Computed values

At the DFT-PBEsol level, tetragonal Ca2ReO4 [#139] (on the lattice of Ca2MnO4) shows a density of states within about 0.2 eV of the Fermi level of 0.224 states/eV per atom.
At the SCAN+rVV10 level, VHg [Pm-3m] (remark: not the ground state) shows a density of states within about 0.2 eV of the Fermi level of 1.444 states/eV per atom, a mean Fermi velocity of 2.987 10⁵ m/s, a spin polarisation near the Fermi level of 67.89 %, a largest spin moment on one atom of 2.316 μB and an energy relative to the P21/m structure of 49.16 meV/atom.
At the DFT (LDA) level, full-Heusler MnFe2Si (remark: doubtful: the average over energy may be far from the value at the Fermi level itself, and can even change the other way) shows a density of states within about 0.2 eV of the Fermi level of 1.017 states/eV per atom.
At the DFT-r2SCAN level, tetragonal ScRh2PtB [#123] shows a density of states within about 0.2 eV of the Fermi level of 0.052 states/eV per atom.